Simulation summary

As1 Sb1 Se3 (Pnma) by PET-OMat-S+D3(BJ) (machine-learned potential) → lowest Γ-point phonon frequency excluding acoustic modes (imaginary reported as negative) 13.99 cm⁻¹
Al1 N1, under uniaxial strain of +2% in the [0001] direction, other dimensions fixed by PBE+D2 → lowest Γ-point phonon frequency excluding acoustic modes (imaginary reported as negative) 225.0 cm⁻¹
ZrGeO4 (I-4m2), +1.5% biaxial strain in the (110) plane by LDA → lowest Γ-point phonon frequency excluding acoustic modes (imaginary reported as negative) 158.2 cm⁻¹, orientationally averaged electronic relative permittivity εr,∞ 4.412, directionally averaged long-wavelength refractive index 2.100
InAlNSb (P3m1), -1% uniaxial strain along [0001] by LDA → lowest Γ-point phonon frequency excluding acoustic modes (imaginary reported as negative) 61.09 cm⁻¹
Au1 Zn3 (Pm-3m) by r2SCAN → lowest Γ-point phonon frequency excluding acoustic modes (imaginary reported as negative) 79.36 cm⁻¹
LiLaW2Se8 (I-4) by PET-MAD-S 1.6 (machine-learned potential) → lowest Γ-point phonon frequency excluding acoustic modes (imaginary reported as negative) -63.59 cm⁻¹
tetragonal CsO2, under 2 GPa by MACE-MPA-0 (machine-learned potential) → lowest Γ-point phonon frequency excluding acoustic modes (imaginary reported as negative) 125.1 cm⁻¹
C1 P2 W3 (R32) by PBE → lowest Γ-point phonon frequency excluding acoustic modes (imaginary reported as negative) 121.5 cm⁻¹